Computed values

formula & space group & system & method & remark & electron affinity [eV] & experiment \\
\hline
Hf1 S3 Se1 Sn1 & - & nanosheet & SCAN & doubtful & 6.2 & - \\
Nb1 Re1 S4 & - & Ta_Nb in a sheet, dopant: Ta, 25% & DFT (PBEsol) & - & 4.4 & - \\
1T-PtSSe & - & nanosheet, 3 monolayers & DFT (r2SCAN) & doubtful & 5.8 & - \\
α-sodium azide (100) & - & 14.8 Å thick film & optB86b-vdW & - & 1.6 & - \\
tetragonal plumbous oxide & - & nanosheet, 3 monolayers & DFT-LDA & - & 2.9 & - \\
rhombohedral C1 S1 Si1 Zn1 (11-20) & R3m & 6.6 Å thick film & DFT (PBEsol) & - & 3.9 & - \\
hexagonal boron nitride (BN) & P-6m2 & nanosheet, 2 monolayers & HSE06@PBE & doubtful & 1.0 & BN (cubic, F-43m): electron affinity = -0.3 eV \\
rhombohedral Cl1 H1 Na2 (11-20) & R-3m & 3.7 Å thick film & DFT (PBEsol) & - & 1.3 & - \\